| Formula | Case | Functional | Remark | Result |
|---|---|---|---|---|
| pristine (101) face of TiO2 in the anatase structure | ordered monolayer of the phosphonic acid C11H23O3P (R-PO(OH)2 → RPO3H* + H*, R = undec-10-enyl, H* on a surface anion), 5.17 × 10¹⁴ molecules/cm², 2 per cell | r²SCAN+rVV10 on rev-vdW-DF2 geometries | this kind of calculation missed its lab check; such changes were mostly too negative; protons moved, so the layer isn't quite the equation's product | ΔWF upon coating (vacuum-level offset, band bending not included) -1.13 eV |
| clean aluminum (111) surface | ordered monolayer of the thiol C12H23F3S (R-SH → RS* + ½ H2, R = 12,12,12-trifluorododecyl), 4.84 × 10¹⁴ molecules/cm², 1 per cell | r²SCAN+rVV10 on rev-vdW-DF2 geometries | this kind of calculation missed its lab check; such changes were mostly too negative; a thicker slab binds a little more weakly | overlayer-induced change in work function ΔW 0.52 eV |
| clean titanium (0001) surface | ordered monolayer of the carboxylic acid C7H6O2 (R-COOH → RCOO* + ½ H2, R = phenyl), 3.37 × 10¹⁴ molecules/cm², 1 per cell | rev-vdW-DF2 | this kind of calculation missed its lab check; r2SCAN+rVV10's magnetism here may be an artefact; such changes were mostly too negative; a carboxylate has bent over, and binds through its carbon too; without spin, though the layer may be magnetic | overlayer-induced change in work function ΔW -1.25 eV |
| Si(110):H (1 H per topmost Si) | ordered monolayer of the alkene C20H40 (Si-H* + R-CH=CH2 → Si-CH2CH2R*, R = octadecyl), 4.79 × 10¹⁴ molecules/cm², 2 per cell | optB88-vdW on rev-vdW-DF2 geometries | this kind of calculation missed its lab check; such changes were mostly too negative | ΔWF upon coating (vacuum-level offset, band bending not included) -0.72 eV |
| pristine GaN(10-10) | ordered monolayer of the thiol C12H10S (R-SH → RS* + H*, R = biphenyl-4-yl, H* on a surface anion), 3.04 × 10¹⁴ molecules/cm², 1 per cell | BEEF-vdW on rev-vdW-DF2 geometries | this kind of calculation missed its lab check; such changes were mostly too negative | ΔWF upon coating (vacuum-level offset, band bending not included) -0.61 eV |
| clean palladium (111) surface | ordered monolayer of the phosphonic acid C4H11O3P (R-PO(OH)2 → RPO3H* + ½ H2, R = butyl), 3.81 × 10¹⁴ molecules/cm², 1 per cell | rev-vdW-DF2 | this kind of calculation missed its lab check; r2SCAN+rVV10's magnetism here may be an artefact; such changes were mostly too negative | overlayer-induced change in work function ΔW -1.21 eV |
| clean copper (100) surface | ordered monolayer of the sulfonic acid C6H6O3S (R-SO3H → RSO3* + ½ H2, R = phenyl), 3.94 × 10¹⁴ molecules/cm², 2 per cell | optB88-vdW on rev-vdW-DF2 geometries | this kind of calculation missed its lab check; such changes were mostly too negative; noisy by about 0.05 eV | overlayer-induced change in work function ΔW -1.96 eV |
| bare tetragonal SrTiO3(001), SrO-ended | ordered monolayer of the phosphonic acid C8H19O3P (R-PO(OH)2 → RPO3H* + H*, R = octyl, H* on a surface anion), 3.3 × 10¹⁴ molecules/cm², 1 per cell | r²SCAN+rVV10 on rev-vdW-DF2 geometries | this kind of calculation missed its lab check; such changes were mostly too negative | ΔWF upon coating (vacuum-level offset, band bending not included) 2.09 eV |